DFT results

rev-vdW-DF2//r2SCAN+rVV10 run on α-cristobalite SiO2(101) with 4.9 single silanols per nm², reaction O-SiH2(OH)* + H2O → O-SiH(OH)2* + H2 (co-reactant's ligand exchange; following O-H* + SiH2(NEt2)2 → O-SiH2(NEt2)* + HNEt2 and then O-SiH2(NEt2)* + H2O → O-SiH2(OH)* + HNEt2; the grafted Si is bonded to one O of the surface), 1.63 nm² cell (remark: r2SCAN+rVV10 missed its lab check on barriers; a higher saddle may lie on the way) finished: E_act (adsorbed reactants → TS) = 1.42 eV, E(TS) − E(separated reactants) = 0.70 eV, reverse activation energy relative to the adsorbed products = 1.93 eV